According to r²SCAN+rVV10, the V_O–Al_Hf defect associate at the (011) wall between head-to-tail 90° domains in polar Pca2₁ HfO$_2$ (a twin that exchanges b and c, by the operation (a,c,b), charge +1, defect at (0, 0, 0) and (0.25, -0.25, -0.25) of the non-polar parent's cell, 3-fold O site, one defect per 74 Å² of wall, wall moving with oxygen staying in its cation tetrahedron) (remark: not checked against measurements; the periodic cell distorts the wall's potential step; the wall slides freely from some places; only estimated from the clean wall's barrier; uncorrected for its images' field, which can attract the wall) has an E$_a$ for domain-wall motion past the defect (overall, easy direction) of 0.946 eV and a largest overall uphill energy for the domain wall to get past the defect, harder of the two directions of 0.946 eV.
At the LDA on r²SCAN+rVV10 geometries level, H in place of O at the 180° domain wall on (100) in polar orthorhombic (Pca21) HfO2 (with the tetragonal pattern reversed and the polar layers in register, charge +1, defect at (0.25, 0.75, 0.25) of the non-polar parent's cell, 3-fold O site, one defect per 51 Å² of wall, wall moving with oxygen crossing the cation plane) (remark: not checked against measurements; the wall slides freely from some places; uncorrected for its images' field, which can attract the wall) shows an E$_a$ for domain-wall motion past the defect (overall, easy direction) of 0.519 eV and a largest overall uphill energy for the domain wall to get past the defect, harder of the two directions of 0.534 eV.
According to r²SCAN on r²SCAN+rVV10 geometries, a vacancy of O at the head-to-tail 90° domain wall on (101) in tetragonal PbTiO3 (charge +2, defect at (0.5, 0, 0.5) of the non-polar parent's cell, one defect per 89 Å² of wall) (remark: not checked against measurements; the periodic cell distorts the wall's potential step; uncorrected for its images' field, which can attract the wall; a lower bound) has an E$_a$ for domain-wall motion past the defect (overall, easy direction) of 0.301 eV and a largest overall uphill energy for the domain wall to get past the defect, harder of the two directions of 0.415 eV.
According to r²SCAN+rVV10, a vacancy of O at the head-to-tail 90° domain wall on (011) in polar orthorhombic (Pca21) HfO2 (a twin that exchanges b and c, by the operation (a,c,b), charge 0, defect at (0.25, 0.75, 0.75) of the non-polar parent's cell, 3-fold O site, one defect per 74 Å² of wall, wall moving with oxygen staying in its cation tetrahedron) (remark: not checked against measurements; the wall slides freely from some places) has an E$_a$ for domain-wall motion past the defect (overall, easy direction) of 0.340 eV and a largest overall uphill energy for the domain wall to get past the defect, harder of the two directions of 0.341 eV.
According to r²SCAN+rVV10, an interstitial O at the 180° domain wall on (010) in polar orthorhombic (Pca21) Hf0.5Zr0.5O2 (tetragonal distortion pattern retained, polar layers in registry, cations ordered in alternating (001) planes, q = -2, defect at fractional coordinates (0, 0, 0.5) of the nonpolar parent, 53 Å² of wall per defect, wall migration without O atoms leaving their cation tetrahedra) (remark: not checked against measurements; the defect partly reverses its neighbours; the defect changes its form as the wall passes; a layer can be half reversed, so the wall's places are only nominal; the extra O can hold its layer partly reversed; the wall slides freely from some places; uncorrected for its images' field, which can attract the wall) has an E$_a$ for domain-wall motion past the defect (overall, easy direction) of 0.498 eV and a largest overall uphill energy for the domain wall to get past the defect, harder of the two directions of 0.555 eV.
At the LDA on r²SCAN+rVV10 geometries level, Si-doped 180° (100) domain wall (Si on the Hf site) in the polar orthorhombic Pca2_1 phase of HfO$_2$ (unflipped tetragonal distortion, zero polar-layer shift across the wall, q = 0, defect at x = 0.5, y = 0, z = 0.5 of the nonpolar parent cell, areal density 1/(51 Å²) on the wall, wall migration with oxygen remaining in the same tetrahedral hole) (remark: not checked against measurements; the wall slides freely from some places; the fixed cell favours places midway through a step; depends on the cell's width; a well on the path isn't counted) shows an E$_a$ for domain-wall motion past the defect (overall, easy direction) of 1.439 eV and a largest overall uphill energy for the domain wall to get past the defect, harder of the two directions of 1.441 eV.
According to LDA on r²SCAN+rVV10 geometries, Al in place of Zr paired with a vacancy of O at the 180° domain wall on (100) in polar orthorhombic (Pca21) ZrO2 (with the tetragonal pattern reversed and the polar layers in register, charge +1, defect at (0, 0, 0) and (-0.25, -0.25, 0.25) of the non-polar parent's cell, 3-fold O site, one defect per 51 Å² of wall, wall moving with oxygen crossing the cation plane) (remark: not checked against measurements; the wall slides freely from some places; uncorrected for its images' field, which can attract the wall) has an E$_a$ for domain-wall motion past the defect (overall, easy direction) of 0.874 eV and a largest overall uphill energy for the domain wall to get past the defect, harder of the two directions of 0.970 eV.